Computed values

## HfTi4S10 in P-3m1, trigonal
rVV10 results
remark: doubtful: the average over energy may be far from the value at the Fermi level itself, and can even change the other way
density of electronic states g(E) within roughly 0.4 eV on either side of the Fermi level: 0.227 states/eV per atom

## LaSc5Al4 in P4/mmm, tetragonal
HISS results
density of electronic states g(E) within roughly 0.4 eV on either side of the Fermi level: 0.453 states/eV per atom

## Ru3IrCu2Al6 in P4mm, tetragonal
SG4 results
density of electronic states g(E) within roughly 0.4 eV on either side of the Fermi level: 0.429 states/eV per atom

## Ru2NiAl2 in I4mm, tetragonal, neutral Al monovacancy (V_Al) (8-fold site), 25-atom cell
DFT-HSE06 results
density of electronic states g(E) within roughly 0.4 eV on either side of the Fermi level: 0.699 states/eV per atom

## Ba2CuGa7 in P4mm, tetragonal, neutral Ga monovacancy (V_Ga) (site 3 of 5), 30-atom cell
EV93 results
density of electronic states g(E) within roughly 0.4 eV on either side of the Fermi level: 0.403 states/eV per atom

## Sc4ZrPd5 in P4/mmm, tetragonal, Mg at the Sc position (Mg_Sc) (site 2 of 2), 5% Mg
r²SCAN+SOC results
density of electronic states g(E) within roughly 0.4 eV on either side of the Fermi level: 0.734 states/eV per atom

## In3Se4 in R-3m, rhombohedral, Ni at the In position (Ni_In) (3-fold site), 1 in 12
r²SCAN+rVV10 results
density of electronic states g(E) within roughly 0.4 eV on either side of the Fermi level: 0.139 states/eV per atom
degree of spin polarisation around EF: -14.46 %
highest spin magnetic moment among all atomic sites: 1.318 Bohr magnetons

## ScNi4Ga in F-43m, neutral Ga vacancy, 24-atom cell
SCAN results
density of electronic states g(E) within roughly 0.4 eV on either side of the Fermi level: 0.751 states/eV per atom

## ScHf2B6 in P-31m, trigonal, neutral Sc-on-Hf antisite (Sc_Hf), 27-atom cell
rMS-RPBEl results
remark: doubtful
density of electronic states g(E) within roughly 0.4 eV on either side of the Fermi level: 0.200 states/eV per atom

## AgCu4Al3 in P3m1, trigonal
optB88-vdW results
density of electronic states g(E) within roughly 0.4 eV on either side of the Fermi level: 0.297 states/eV per atom

## ScZnIn2 in Cmcm, orthorhombic, neutral H at an interstitial site (H_i), 32-atom cell
DFT-HSE06 results
density of electronic states g(E) within roughly 0.4 eV on either side of the Fermi level: 0.330 states/eV per atom

## V2W3CN4 in P3m1, trigonal, neutral W monovacancy (v_W) (site 3 of 3), 40-atom cell
BEEF-vdW results
density of electronic states g(E) within roughly 0.4 eV on either side of the Fermi level: 0.226 states/eV per atom

## AuAg in P-3m1, neutral Au-on-Ag antisite, 36-atom cell
DFT-r2SCAN results
remark: doubtful
density of electronic states g(E) within roughly 0.4 eV on either side of the Fermi level: 0.322 states/eV per atom

## Ta2MoN3 in P-6m2, hexagonal, neutral Mo monovacancy (V_Mo), 24-atom cell
DFT-PBEsol results
density of electronic states g(E) within roughly 0.4 eV on either side of the Fermi level: 0.318 states/eV per atom

## Cu2C3S3 in P-1, triclinic, Cd at the Cu position (Cd_Cu) (site 3 of 3), 1 in 8
SCAN+rVV10 results
remark: doubtful: the average over energy may be far from the value at the Fermi level itself, and can even change the other way
density of electronic states g(E) within roughly 0.4 eV on either side of the Fermi level: 0.141 states/eV per atom

## Pd4Cu3Ga in I4/mmm, tetragonal
mTASK results
density of electronic states g(E) within roughly 0.4 eV on either side of the Fermi level: 0.245 states/eV per atom

## Au3Ag2In3 in C2/m, monoclinic, neutral Ag self-interstitial (Ag_i), 24-atom cell
OFR2 results
density of electronic states g(E) within roughly 0.4 eV on either side of the Fermi level: 0.292 states/eV per atom

## Sc4CSeS2 in I4/mmm
BLYP results
density of electronic states g(E) within roughly 0.4 eV on either side of the Fermi level: 0.394 states/eV per atom

## Sc6BiO12 in R-3, rhombohedral
DFT-r2SCAN results
density of electronic states g(E) within roughly 0.4 eV on either side of the Fermi level: 0.577 states/eV per atom

## Ta2PdSe6 in C2/m, Hf substituting for Ta, 1 in 6
HSEsol results
density of electronic states g(E) within roughly 0.4 eV on either side of the Fermi level: 0.131 states/eV per atom

## L12 Fe3Pt in Pm-3m, cubic, Ir at the Fe position (Ir_Fe), 1 in 24
DFT-PBEsol results
density of electronic states g(E) within roughly 0.4 eV on either side of the Fermi level: 1.230 states/eV per atom
degree of spin polarisation around EF: -23.25 %
total spin moment per cell: 62.48 Bohr magnetons
highest spin magnetic moment among all atomic sites: 2.721 Bohr magnetons

## ZrPd6Bi in P4/mmm, tetragonal, Pb at the Bi position (Pb_Bi), 1 in 4
r²SCAN+SOC results
density of electronic states g(E) within roughly 0.4 eV on either side of the Fermi level: 0.353 states/eV per atom

## TiPtSi in P63mc, Au substituting for Pt, 1 in 12
DFT (LDA) results
density of electronic states g(E) within roughly 0.4 eV on either side of the Fermi level: 0.500 states/eV per atom

## SrFe2Se4 in I4/m
DFT-PBEsol results
density of electronic states g(E) within roughly 0.4 eV on either side of the Fermi level: 0.757 states/eV per atom
degree of spin polarisation around EF: -8.83 %
highest spin magnetic moment among all atomic sites: 0.371 Bohr magnetons

## Ta8VN9 in R3m, rhombohedral, close pair
DFT-HSE06 results
density of electronic states g(E) within roughly 0.4 eV on either side of the Fermi level: 0.031 states/eV per atom

## ZrTiCu2Si4 in P4mm, tetragonal, neutral Cu-on-Zr antisite (Cu_Zr), 32-atom cell
DFT-HSE06 results
density of electronic states g(E) within roughly 0.4 eV on either side of the Fermi level: 0.276 states/eV per atom

## VRh6Al in P4/mmm, tetragonal
r²SCAN+SOC results
density of electronic states g(E) within roughly 0.4 eV on either side of the Fermi level: 0.780 states/eV per atom

## Nb3Au2 in I4/mmm
WC results
density of electronic states g(E) within roughly 0.4 eV on either side of the Fermi level: 0.668 states/eV per atom

## Mg3Hf2 in R-3m, neutral Mg vacancy (next to 12 Mg), 35-atom cell
MVS results
density of electronic states g(E) within roughly 0.4 eV on either side of the Fermi level: 0.411 states/eV per atom

## PdCoGe in P-62m, hexagonal
DFT-PBEsol results
remark: not the ground state
density of electronic states g(E) within roughly 0.4 eV on either side of the Fermi level: 1.083 states/eV per atom
degree of spin polarisation around EF: -57.06 %
highest spin magnetic moment among all atomic sites: 1.009 Bohr magnetons

## Ca3BiO6 in R-3, rhombohedral
r²SCAN+rVV10 results
density of electronic states g(E) within roughly 0.4 eV on either side of the Fermi level: 0.983 states/eV per atom

## Ti2GaC in R-3m, neutral Ga-on-C antisite, 28-atom cell
DFT-HSE06 results
density of electronic states g(E) within roughly 0.4 eV on either side of the Fermi level: 0.296 states/eV per atom